First-principles data

DFT-r2SCAN run on SiC [F-43m, cubic], B substituting for Si at the C core of a 30° Shockley partial, Burgers vector 1/6⟨112⟩, line along ⟨110⟩, glide plane (111), core structure: glide set, with its core atoms paired along the line, one defect per 12.3 Å of line finished: nearest-neighbor distance of B in bulk, q = -1 = 1.77 Å, Löwdin atomic charge on B in the bulk (q = -1) = 0.10 e